1. Al<sub>6</sub>Te<sub>2</sub>SSe<sub>3</sub>, As replacing Se (site 2 of 2) in a sheet, substitution level 1/9: DFT-PBEsol (remark: doubtful) E<sub>vac</sub> − E<sub>CBM</sub> 5.08 eV
2. monoclinic Al<sub>4</sub>Ni<sub>3</sub> [C2/m, monoclinic]: rev-vdW-DF2 calculated E<sub>gap</sub> 0.00 eV
3. CoFe [Imma], (010) surface, 7.9 Å film: DFT-PBE magnetic moment per atom 2.20 μ_B/atom
4. corundum-type Ga<sub>2</sub>O<sub>3</sub>, (0001) surface, 13.4 Å thick film: PBE+D4 (remark: doubtful: it includes the strain energy of another functional's geometry) surface energy per unit area 1.43 J m⁻²
5. 4H-GaSe, sheet, 2 monolayers: PBE0@PBE ionisation energy 6.21 eV; vs experiment: GaSe (phase not stated): ionisation energy = 5.4 eV
6. Ga3AlIn2N6 [P31m], (10-10) surface, 9.9 Å film: DFT-PBEsol ionisation energy 5.46 eV
7. rutile-type ZrO<sub>2</sub>, (0 0 1) surface, 8.1 Å thick film: DFT-PBE ionisation energy 4.94 eV
8. In3Ga3As2P3Sb [Pm]: PBEsol+D3(BJ) (remark: doubtful: it includes the strain energy of another functional's geometry) mixing enthalpy with respect to Pm In<sub>3</sub>Ga<sub>3</sub>As<sub>5</sub>Sb and Pm In<sub>3</sub>Ga<sub>3</sub>P<sub>5</sub>Sb 4.752 meV per atom
9. monoclinic Ta<sub>3</sub>CN<sub>2</sub> [Cm, monoclinic], Hf replacing Ta (6-fold site), substitution level 1/18: DFT-PBE lattice constant a 5.219 Å, lattice parameter b 9.249 Å, length of lattice vector c 2.945 Å, average distance from the dopant site to its 6 nearest neighbors 2.233 Å, lattice volume change on a per-atom basis 0.705 %
10. monoclinic HfO<sub>2</sub>, (0 1 0) surface, 5.2 Å thick film: DFT-PBE surface energy per unit area 2.39 J m⁻²
11. rhombohedral GeBi<sub>2</sub>Te<sub>4</sub> [R-3m, rhombohedral], neutral Te monovacancy (3-fold site), 28-atom supercell, elemental reference states: rVV10 ΔE<sub>f</sub> 1.49 eV
12. Sn<sub>3</sub>S<sub>2</sub>Se<sub>4</sub>, Fe replacing Sn (next to 3 S and 3 Se) in a sheet, substitution level 1/9: DFT-HSE06 E<sub>vac</sub> − E<sub>CBM</sub> 5.18 eV
13. orthorhombic Al<sub>4</sub>RuMo [Cmmm, orthorhombic], Zn replacing Al (next to 9 Al, 2 Mo and 3 Ru), substitution level 1/24: DFT-PBE electronic density of states near the Fermi level (within about 0.4 eV) 0.831 states/eV per atom
14. Zr2Ni [I4/mcm], (101) surface, 6.0 Å film: DFT-PBEsol E<sub>vac</sub> − E<sub>F</sub> 3.64 eV
15. MnP, (100) film, roughly 8 Å in thickness, outermost P sites occupied by Te: DFT-PBE electronic density of states near the Fermi level (within about 0.2 eV) 0.735 states/eV per atom, spin polarization near E<sub>F</sub> -42.92 %, maximum local spin moment 2.462 μ_B
16. PbSe, (110) film, roughly 9 Å in thickness, outermost Pb sites occupied by Ge: HSE06@PBE calculated E<sub>gap</sub> 1.13 eV